Computed values

Y4C2BiSb (space group P-6m2); r2SCAN; resistivity times mean free path along worst axis 327 ×10⁻¹⁶ Ω m²
TiCrMn (space group Amm2); r2SCAN; resistivity times mean free path along worst axis 34.1 ×10⁻¹⁶ Ω m²
SrMg3In (space group P21/m); r2SCAN; resistivity times mean free path along worst axis 30.5 ×10⁻¹⁶ Ω m²
Cr$_{2}$CoIr (space group Pmm2); r2SCAN; resistivity times mean free path along worst axis 15.1 ×10⁻¹⁶ Ω m²